Q: What does r2SCAN+U give for NiB$_{2}$O$_{4}$ (#15)?
A: The largest local moment is 1.71 μB, the J$_{s}$ is 0.00 T and the E(lowest non-FM order) − E(FM) is -7 meV per magnetic atom.

Task: estimate the PBEsol+DMFT at 600 K with a fixed double counting, paramagnetic result for MnCo3Ga4 (I4/mmm) (double counting: fixed, bands: pbesol, kelvin: 600).
Answer: DMFT gap in the paramagnetic phase 0.0 eV, mass enhancement m*/m from DFT+DMFT 2.24, γ$_{DMFT}$ per f.u. 44.4 mJ/(mol K²), long-time μ$_{loc}$ (DMFT) 1.50 μB and DMFT local moment μ$_{loc}$ (instantaneous) 2.39 μB

Q: What does r2SCAN meta-GGA give for the (101) surface of Cs2LaF5 (Pnma)?
A: The γ$_{surf}$ is 0.19 J m⁻².

Task: estimate the r2SCAN+rVV10 result for BiCu(CO3)2 (P21/c).
Answer: calculated band gap E$_{g}$ 2.34 eV

Task: estimate the r2SCAN+rVV10 result for Rb7TlGe7SiTe12 (P1).
Answer: volume per atom 35.9 Å³ per atom

Q: What does r2SCAN meta-GGA give for PtCdIn$_{2}$ (#63)?
A: The theoretical density is 9.46 g/cm^3, the signed distance to the hull of all other phases (positive above) is 80 meV atom⁻¹, the atomization energy per atom is 3.26 eV atom⁻¹ and the total density of states (TDOS) at E$_{F}$ is 0.40 per eV per atom.

Task: estimate the AFQMC on cohesion (against r2SCAN+rVV10) result for Cs2HgS (Fm-3m).
Answer: AFQMC correction to the cohesive energy -0.13 eV atom⁻¹

Task: estimate the r2SCAN0 result for CsPO$_{3}$ (#57).
Answer: calculated band gap E$_{g}$ 7.75 eV

Task: estimate the r2SCAN+rVV10 result for Mg$_{3}$SnP$_{2}$Se$_{2}$ (#31).
Answer: heat of formation -0.81 eV atom⁻¹

Task: estimate the the RPA on formation and cohesion (on r2SCAN's orbitals) result for magnesite (MgCO$_{3}$).
Answer: RPA energy of formation ΔE$_{f}$ -2.24 eV atom⁻¹ and atomisation energy per atom within the random phase approximation (RPA) 5.41 eV atom⁻¹
In the lab, MgCO3 (R-3c) shows a formation enthalpy of -1095.8 kJ/mol, or -2.2714 eV/atom (magnesite, 298.15 K) and a cohesive energy of 2707.7 kJ/mol (298.15 K, atomisation enthalpy at 298 K).

Task: estimate the r2SCAN+rVV10 result for PtGa2Te4 (P21/m).
Answer: theoretical density 6.97 g/cm^3, atomization energy per atom 3.60 eV atom⁻¹ and total density of states (TDOS) at E$_{F}$ 0.086 per eV per atom

Q: What does r2SCAN meta-GGA give for the (01$\bar{1}$3) facet of wurtsalt ZnZrN$_{2}$ (#156) (remark: may be polar)?
A: The γ$_{surf}$ is 1.64 J m⁻².

Task: estimate the r2SCAN+U result for LaNiO$_{2}$ (#12).
Answer: heat of formation -2.40 eV atom⁻¹

Task: estimate the r2SCAN+rVV10 result for TiSe$_{3}$ (#11).
Answer: volume per atom 21.8 Å³ per atom

Task: estimate the r2SCAN+rVV10 result for VPS$_{3}$ (#12).
Answer: compression modulus 37 GPa

Task: estimate the r2SCAN+U+rVV10 result for black dioptase (CuSiO$_{3}$) (#148).
Answer: modulus of elasticity in shear 34 GPa and Young's modulus 91 GPa

Q: What does r2SCAN+rVV10 give for ZrSiTe$_{4}$ (#36)?
A: The total magnetic moment per atom is 0.00 Bohr magnetons per atom.

Task: estimate the r2SCAN meta-GGA result for Hf$_{4}$Fe$_{4}$Ge$_{3}$Si$_{4}$ (#139).
Answer: total magnetic moment per atom 0.00 Bohr magnetons per atom

Q: What does r2SCAN+U give for BiFeO$_{3}$ (#198)?
A: The calculated minimum direct band gap is 2.32 eV.

Task: estimate the r2SCAN meta-GGA result for Li$_{2}$Zn$_{3}$P$_{2}$H$_{2}$ (#4).
Answer: theoretical density 3.46 g/cm^3 and atomization energy per atom 2.49 eV atom⁻¹

Q: What does r2SCAN+U give for VSiO$_{3}$ (#63)?
A: The energy lowering from the most stable collinear to a spiral spin structure is 0.0 meV per magnetic atom, the spin rotation per unit length along the spiral propagation direction is 0 ° per nm, the angular deviation δθ from collinearity for the nearest twisted spin pair in the magnetic spiral is 0.00 ° and the proportion of the spin-twist energy penalty cancelled by competing interactions is 75 %.

Q: What does r2SCAN meta-GGA give for TaMo4C (P213)?
A: The total magnetic moment per atom is 0.00 Bohr magnetons per atom.

Task: estimate the r2SCAN+U result for ZrMoO$_{4}$ (#141).
Answer: largest local moment 1.31 μB, J$_{s}$ 0.37 T and E(lowest non-FM order) − E(FM) 1 meV per magnetic atom

Q: What does PBEsol+DMFT at 600 K with a fixed double counting give for YSc$_{2}$Fe$_{4}$Ni$_{2}$Si$_{6}$ (#139) (double counting: fixed, bands: pbesol, kelvin: 600)?
A: The relative DMFT spectral weight of the magnetic ions at the poorer gap edge (taken as 0 for no gap or a gap set by a wide band) is 0.00 %.

Q: What does HSE06 hybrid DFT give for Li2FeP4O12 (C2)?
A: The calculated band gap E$_{g}$ is 4.33 eV.

Q: What does r2SCAN+rVV10 give for Bi2TeSe6 (C2)?
A: The heat of formation is -0.24 eV atom⁻¹.

Q: What does r2SCAN meta-GGA give for Mo$_{3}$Ag$_{2}$Si$_{5}$ (#129)?
A: The heat of formation is -0.25 eV atom⁻¹.

Q: What does r2SCAN+rVV10 give for V$_{3}$PdSb$_{3}$ (#151)?
A: The heat of formation is -0.30 eV atom⁻¹.

Q: What does r2SCAN meta-GGA give for TiTa$_{2}$O$_{6}$(O$_{2}$) (#22)?
A: The calculated band gap E$_{g}$ is 1.67 eV.

Q: What does the RPA on formation and cohesion (on r2SCAN's orbitals) give for La2O3 (Pbcn)?
A: The RPA energy of formation ΔE$_{f}$ is -3.54 eV atom⁻¹.
Experiment gives La2O3 (hexagonal, P-3m1) a formation enthalpy of -428.7 kcal/mol (298.15 K).

Task: estimate the r2SCAN+rVV10 result for orthorhombic ErH2(BH4) (Ibam, no. 72).
Answer: heat of formation -0.43 eV atom⁻¹

Task: estimate the r2SCAN meta-GGA result for the (100) facet of NdNiSb (#216) (spin-paired calculation).
Answer: workfunction 3.34 eV